Computed values

When ordered ZnSe₀.₅Te₀.₅ in P3m1 is calculated with PW91, the reciprocal of the direction-averaged inverse hole effective mass is 0.191 m_e and the E − E(P4̄m2) is 10.20 meV/atom.
When YAl3B2N6 in P3m1 (on the lattice of InAl3B2N6) is calculated with PBEsol, the reciprocal of the direction-averaged inverse hole effective mass is 0.801 m_e.
When Y₂GeSiO₇ in C2/m (-3% uniaxial strain along [100], other dimensions held) is calculated with PBEsol (remark: doubtful), the reciprocal of the direction-averaged inverse hole effective mass is 3.175 m_e.
We ran WC on Mg₂BaP₂ in P3̄m1 (+2.25% biaxial strain in the (0001) plane) and found that its reciprocal of the direction-averaged inverse hole effective mass is 0.326 m_e, its energy relative to the unstrained structure is 8.223 meV/atom and its half-trace of the in-plane stress tensor (compression negative) is 2.368 GPa.
When Li₂AgF₃ in I4/mmm is calculated with PBE, the reciprocal of the direction-averaged inverse hole effective mass is 1.206 m_e.
We ran PBE on SnTiPb₂O₆ in P4/mmm (remark: doubtful) and found that its reciprocal of the direction-averaged inverse hole effective mass is 1.557 m_e.
When HfZrS2Se2 in Cm (+1.5% uniaxial strain along [001]) is calculated with PBE, the reciprocal of the direction-averaged inverse hole effective mass is 0.306 m_e.
When WSnO₅ in Pm (+1.6% biaxial strain in the (001) plane) is calculated with PBE, the reciprocal of the direction-averaged inverse hole effective mass is 2.159 m_e.
We ran PBE+D3(BJ) on GaB3N3P in Pmm2 and found that its reciprocal of the direction-averaged inverse hole effective mass is 0.609 m_e.
We ran PBEsol on a 2D slab of SnHf₂S₃Se₃ (-3% biaxial strain in its plane) (remark: doubtful: the gap is so narrow that the bands may be inverted) and found that its reciprocal of the direction-averaged inverse hole effective mass is 0.201 m_e.
We ran rVV10 on ZnSiSe3 in Cm (at 0.5 GPa) (remark: doubtful) and found that its reciprocal of the direction-averaged inverse hole effective mass is 0.512 m_e.
When Sn2ZrTiO6 in P4mm is calculated with LDA+U (remark: doubtful: it relaxed to a cell whose proportions differ from the given one's by over 8%), the reciprocal of the direction-averaged inverse hole effective mass is 0.456 m_e.